{"compound": "FeNiTe2", "space_group": "P-3m1", "system": "(10-10)-plane biaxial strain: -3%", "method": "DFT-LDA", "volume [Å³/atom]": 16.5}
{"compound": "Tl-2201 (Tl2Ba2CuO6)", "space_group": "I4/mmm", "system": "under uniaxial strain of -0.5% in the [001] direction", "method": "DFT (PBEsol)", "energy relative to the unstrained cell [meV/atom]": 0.156}
{"compound": "Ge2SiN4", "space_group": "Cc", "system": "(001)-plane biaxial strain: -1.5%", "method": "PET-OMat-S (machine-learned potential)", "energy relative to the unstrained cell [meV/atom]": 6.874, "mean in-plane stress, positive in tension [GPa]": -6.834}
{"compound": "Mg2SSe", "space_group": "P3m1", "system": "pressurized to 2 GPa", "method": "DFT (PBE)", "theoretical smallest direct gap [eV]": 2.920}
{"compound": "SnSi3C2Ge2", "space_group": "Cm", "system": "+1% biaxial strain in the (001) plane, other dimensions held", "method": "DFT (PBE)", "density of states within about 0.2 eV of the Fermi level [states/eV per atom]": 0.068, "energy relative to the unstrained cell [meV/atom]": 2.226, "mean in-plane stress, positive in tension [GPa]": 2.198}
{"compound": "GaAlO3", "space_group": "R-3", "method": "PET-OMat-S (machine-learned potential)", "volume [Å³/atom]": 9.4}
{"compound": "WMoSe4", "system": "isolated sheet, +2% equibiaxial in-plane strain", "method": "HSE06@PBE", "ionization energy [eV]": 5.44}
{"compound": "ZrSn4S8Se2", "space_group": "P3m1", "method": "DFT-LDA", "mean electron mass [m_e]": 0.52}